Simulation summary

GeSe (F-43m), at 2 GPa / RPA@r2SCAN / enthalpy relative to the rocksalt structure: 464.8 meV/atom